First-principles data

When Pt(acac)2 adsorbed on hydroxylated α-Al2O3(0001), with 15.3 bridging OH per nm² (coverage 0.73 per nm², intact) is calculated with rev-vdW-DF2//r2SCAN+rVV10 (remark: not checked against measurements), the adsorbate binding energy Eb (more negative = stronger binding) is -1.40 eV.
When a H2O surface species on tetragonal MoSi2(110) with Mo and Si in the outermost layer is calculated with RPBE//rev-vdW-DF2 (remark: the same calculation in rev-vdW-DF2 missed its lab check), the adsorption energy ΔE_ads (exothermic negative) is -0.31 eV.
We ran r2SCAN+rVV10 on C2H4 adsorbed on H-terminated Si(111), with one H on each top Si atom (intact molecule, surface coverage 0.87 nm^-2) (remark: not checked against measurements; at best metastable, as a reacted form is lower in r2SCAN+rVV10) and found that its adsorbate binding energy Eb (more negative = stronger binding) is -0.13 eV.
We ran ωB97M-V//r2SCAN+rVV10 on 2,2,6,6-tetramethyl-3,5-heptanedione (enol) adsorbed on amorphous SiO2 with 4.1 F per nm² (coverage 0.69 per nm², intact) (remark: not checked against measurements; one small patch, and a learned potential made the glass; the surface is metastable, as it has a lower form) and found that its adsorbate binding energy Eb (more negative = stronger binding) is -0.86 eV.
We ran r2SCAN+rVV10 on SiH3(NEt2) adsorbed on bare C54-TiSi2(001) (intact molecule, surface coverage 0.64 nm^-2) (remark: not checked against measurements; the thin slab distorts; the surface is metastable, as it has a lower form; a bond of the surface opens) and found that its adsorbate binding energy Eb (more negative = stronger binding) is -1.63 eV.
We ran vdW-DF2 on GaEt3 adsorbed on Ru(0001), with a quarter layer of O in hcp hollows (2×2) (intact molecule, surface coverage 0.99 nm^-2) (remark: not checked against measurements; at best metastable, as a reacted form is lower in r2SCAN+rVV10) and found that its adsorbate binding energy Eb (more negative = stronger binding) is -1.26 eV.
We ran RPA+rSE@PBEsol//r2SCAN+rVV10 on adsorbed HfCl4 on an unsupported MoS2 monolayer (intact molecule, surface coverage 0.72 nm^-2) (remark: not checked against measurements) and found that its adsorbate binding energy Eb (more negative = stronger binding) is -0.46 eV.
When atomic Cl adsorbed on Mo(110) precovered with 14.3 Si per nm² (1.12 nm² cell) is calculated with r2SCAN+rVV10//rev-vdW-DF2 (remark: the same calculation in rev-vdW-DF2 missed its lab check on clean surfaces), the adsorption energy ΔE_ads (exothermic negative) is -3.46 eV and the shift in adsorption energy vs. the clean surface (positive if weaker) is 1.11 eV.
When ZrCp(NMe2)3 adsorbed on β-Si3N4(0001) with 6.0 OH and 6.0 NH per nm² (intact molecule, surface coverage 0.67 nm^-2) is calculated with RPBE-D3//r2SCAN+rVV10 (remark: not checked against measurements; the surface is metastable, as it has a lower form; at best metastable, as a reacted form is lower in r2SCAN+rVV10), the adsorbate binding energy Eb (more negative = stronger binding) is -0.63 eV.
We ran r2SCAN+rVV10 on MeOH adsorbed on hydroxylated monoclinic HfO2(-111), with 2.3 terminal OH and 2.3 bridging OH per nm² (intact molecule, surface coverage 0.76 nm^-2) (remark: not checked against measurements) and found that its adsorbate binding energy Eb (more negative = stronger binding) is -1.45 eV.
When TiCl4 adsorbed at the bare (110) facet of RuAl (intact molecule, surface coverage 1.00 nm^-2) is calculated with r2SCAN+rVV10 (remark: this method missed its lab check; partly dissociated, with a bond stretched by over 18%; at best metastable, as a reacted form is lower in r2SCAN+rVV10), the adsorbate binding energy Eb (more negative = stronger binding) is -3.06 eV.
When SiH3CH2CHCH2 adsorbed on Si-terminated NiSi2(111) is calculated with optB88-vdW//rev-vdW-DF2 (remark: the same calculation in rev-vdW-DF2 missed its lab check), the adsorption energy ΔE_ads (exothermic negative) is -1.12 eV and the ΔE_form with CH4, SiH4 and H2 gases as the energy reference is 1.89 eV.
When trifluoroacetylacetone (enol) adsorbed on bare Ge(100), with buckled dimers (p(2×2)) (intact molecule, surface coverage 0.78 nm^-2) is calculated with HSE06-D3//r2SCAN+rVV10 (remark: the same calculation in r2SCAN+rVV10 missed its lab check), the adsorbate binding energy Eb (more negative = stronger binding) is -1.65 eV.
We ran RPBE-D3//r2SCAN+rVV10 on AlMe2Cl adsorbed on hydroxylated monoclinic ZrO2(-111), with 4.5 bridging OH per nm² (intact molecule, surface coverage 0.75 nm^-2) (remark: not checked against measurements; partly dissociated, with a bond stretched by over 18%; counts from the monomer, though the vapour can be largely dimers; a bond of the surface opens) and found that its adsorbate binding energy Eb (more negative = stronger binding) is -2.27 eV.
We ran vdW-DF2 on Hf[N(CH3)2]4 on pristine W(110) (intact molecule, surface coverage 0.88 nm^-2) (remark: the same calculation in r2SCAN+rVV10 missed its lab check; at best metastable, as a reacted form is lower in r2SCAN+rVV10) and found that its adsorbate binding energy Eb (more negative = stronger binding) is -1.83 eV.